crystal & symmetry & system & method & remark & result \\
\hline
Ge1 P1 Zr3 & #2 & - & BEEF-vdW & doubtful: it includes the strain energy of another functional's geometry & formation enthalpy -0.8 eV atom⁻¹ \\
Co1 Fe2 Mn3 & #10 & at 8 GPa & BLYP & - & N(E) within ~0.4 eV of E_F 1.260 states/eV per atom; largest atomic spin magnetic moment 1.074 μ_B \\
LiNiI4 & P2/m & - & r2SCAN+rVV10 & - & N(E) within ~0.2 eV of E_F 0.646 states/eV per atom; spin polarization near E_F 40.71 %; largest atomic spin magnetic moment 1.134 μ_B \\
RuPt2Ni2Ga5 & P4mm & at 2 GPa & HSE06 & - & calculated E_g 0.0 eV \\
Al2 La1 O6 Ti1 & #123 & - & AM05 & - & calculated E_g 0.0 eV \\
Ca2GeO4 & P21/c & - & HSE06 & - & calculated direct band gap 5.521 eV \\
NiAg2Cu2Ir2 & P1 & P1 order with 46% unlike pairs & EV93 & - & calculated E_g 0.0 eV \\
Lu1 S2 & #14 & - & r2SCAN & - & calculated direct band gap 1.569 eV \\
HgAlInSe2Te2 & C2 & - & r2SCAN & - & formation enthalpy -0.6 eV atom⁻¹ \\
Br6 Ca1 Rb1 Sb1 & #162 & - & HLE17 & - & hole effective mass (harmonic mean over directions) 2.693 m_0 \\
C1 S2 Sc4 Se1 & #2 & - & HSE06 & doubtful: it includes the strain energy of another functional's geometry & formation enthalpy -1.7 eV atom⁻¹ \\
Na1 O3 Ru1 & #167 & - & AM05 & not the ground state; doubtful: it includes the strain energy of another functional's geometry & formation enthalpy -1.2 eV atom⁻¹ \\
C₁₆H₁₂S₂ & #4 & - & HSE06+D3 & - & unit-cell parameter a 9.020 angstrom; unit cell dimension b 6.050 angstrom; cell parameter along the c axis 11.68 angstrom; density 1.401 g/cm3; avg. NN distance r_NN 1.199 angstrom; lattice parameter β (conventional cell) 93.48 ° \\
Al1 Fe5 Ni6 & #71 & +0.75% uniaxial strain along [001] & PBEsol+DMFT & - & largest long-lived d-shell local moment in the paramagnetic state 2.151 μ_B; maximum short-time (τ = 0) d-shell moment 2.538 μ_B \\
Co4 Ni3 Pt1 & #156 & - & PET-OMat-S (machine-learned potential) & - & c44 70.12 GPa; Poisson's ratio (Voigt–Reuss–Hill average) 0.304; longitudinal sound velocity v_l (polycrystalline) 5.492 km/s; aggregate shear-wave velocity V_S 2.914 km/s; Debye temperature from elastic constants 427.6 K \\
Co1 Pd1 Pt1 Si3 & #99 & at 5 GPa & r2SCAN & - & calculated E_g 0.0 eV \\